Calculated properties

acetylacetone (enol) adsorbed on Ge(100)-(2×1), with one OH and one H on each dimer, and every OH on the same side of the row, coverage 0.78 per nm², intact by r2SCAN+rVV10 => net Bader charge on the adsorbate 0.01 e, vacuum level shift on adsorption -0.55 eV